First-principles data

* PtSSe (P3m1, #156), at 2 GPa: r2SCAN+rVV10 calculated energy gap 0.00 eV
* AlB3N3P (R3m, #160): GFN1-xTB (tight binding) volume per atom 8.8 Å³/atom